First-principles data

MoW₂ in Cmme, on the lattice of TaW2
functional: HSE03+SOC
calculated band gap: 0.00 eV

MgNi₃Ag₂ in P3̄m1
functional: MS0
calculated band gap: 0.00 eV

Ni₂AuCd in P4/mmm, -0.5% uniaxial strain along [100]
functional: BEEF-vdW
calculated band gap: 0.00 eV

Ba2CuO3 in Immm
functional: r²SCAN+SOC
calculated band gap: 0.00 eV

Tl₂PtF₆ in Fm3̄m, on the lattice of Cs2PtF6
functional: HSE12s
calculated band gap: 4.96 eV

ZnY₃N in Pmmm
functional: HSE12s
calculated band gap: 0.00 eV

Ti₂Co in I4/mmm
functional: WC
calculated band gap: 0.00 eV
lab value: Ti2Co (Fd-3m): band gap 0 eV (a metal, no gap)

Zn₂SnO₄ in I4̄2m
functional: HSE06
calculated band gap: 2.81 eV

Ca₂N₂F in C2/c, -2% biaxial strain in the (001) plane
functional: HSE06
calculated band gap: 0.00 eV

Ta₃NbAu₆ in Amm2
functional: HSE06
calculated band gap: 0.00 eV

As₃PSe₆ in Pm, on the lattice of As3PTe6
functional: HSE12s
calculated band gap: 0.60 eV

Zn₂SnTe₂Se₂ in P2, at 2 GPa
functional: HSE06
calculated band gap: 0.58 eV

Sn₂ZrSe₆ in R3̄, -2.4% biaxial strain in the (0001) plane
functional: HSE06+D3(BJ)
calculated band gap: 0.85 eV

ZnCd₂Al₃Bi₃Se₃ in Cm, on the lattice of ZnCd2Al3Bi3Te3
functional: LDA
calculated band gap: 0.00 eV

Rb₂LiIrBr₆ in P3̄m1, +2.4% biaxial strain in the (11-20) plane, other dimensions held
functional: r2SCAN
calculated band gap: 2.03 eV

LaAsO₄ in I4₁/amd
functional: DD-RSH-CAM
calculated band gap: 8.15 eV

Cu₂ZnCl₄ in I4̄2m
functional: HISS+SOC
calculated band gap: 3.93 eV

Al₃P₂As in C222, at 1.5 GPa
functional: r2SCAN
calculated band gap: 1.65 eV

Ti₆PtSn₂ in P6̄2m
functional: BEEF-vdW
calculated band gap: 0.00 eV

CdHgS2 in P-4m2, 1 + 1 superlattice
functional: mBJ
calculated band gap: 1.53 eV

ScCuRhSi2 in I-4m2
functional: r²SCAN-L
calculated band gap: 0.00 eV

CuAu₂AsSe₄ in I4̄2m
functional: TM
calculated band gap: 0.00 eV

PdPtSn₂S₈ in P1̄
functional: r²SCAN+D3(BJ)
calculated band gap: 0.71 eV

In₂AlGaSe₄ in P1
functional: GW (G0W0 from HSE06)
calculated band gap: 1.93 eV

Mo₄AlC₂As in P6̄m2
functional: HSE06
calculated band gap: 0.00 eV

Ga4AsSb3 in Pmm2
functional: ωB97X
calculated band gap: 4.60 eV
lab value: GaAs0.25Sb0.75 (alloy, F-43m): band gap 0.68 eV (polycrystal, 300 K, optical)

ScCuGa2 in R-3m
functional: r2SCAN
calculated band gap: 0.00 eV

Y₂AsTe in R3m, on the lattice of Sc2AsTe
functional: HSE06
calculated band gap: 0.00 eV

Ru₆GeSi₂ in P6̄2m
functional: r2SCAN
calculated band gap: 0.00 eV

In₂Al₂PSb₃ in P3m1, on the lattice of In2Al2PAs3
functional: HSE06
calculated band gap: 0.00 eV

SrAuCuGe2 in I-4m2, +2.25% biaxial strain in the (001) plane
functional: PBEsol
calculated band gap: 0.00 eV

1T-Li₂NiO₂
functional: PBEsol+U+SOC
calculated band gap: 3.76 eV